First-principles data

YBi<sub>2</sub>SbS<sub>6</sub> in No. 8, two-dimensional (2D) nanosheet, 1 monolayer by HSE06@PBE (remark: doubtful) → electron affinity 4.59 eV
rubidium fluoride (RbF) in No. 225, (0 0 1) surface plane, 5.5 Å thin film by HSE06@PBE → electron affinity 0.68 eV
beryllium chloride (BeCl<sub>2</sub>) in No. 164, two-dimensional (2D) nanosheet, N = 4 layers by PBE+D3(BJ) → electron affinity 1.71 eV
Bi2SSeTe in R3m, #160, isolated sheet, 1 monolayer by HSE06@PBE (remark: doubtful) → electron affinity 4.75 eV
ScIn3Te4 in I-42m, (100) surface, 12.4 Å film by DFT (PBE) → electron affinity 4.54 eV
Si<sub>2</sub>As<sub>2</sub>O(0 1 0) surface in No. 36, 12.6 Å thin film by DFT (PBE) → electron affinity 4.57 eV
W<sub>2</sub>MoS<sub>5</sub>Se in No. 8, two-dimensional (2D) nanosheet, 1 monolayer by PBE+D3(BJ) (remark: doubtful) → electron affinity 4.02 eV
CuPt-ordered In<sub>0.5</sub>Ga<sub>0.5</sub>Sb(11-20) surface, 9.1 Å thin film by DFT (r2SCAN) → electron affinity 3.96 eV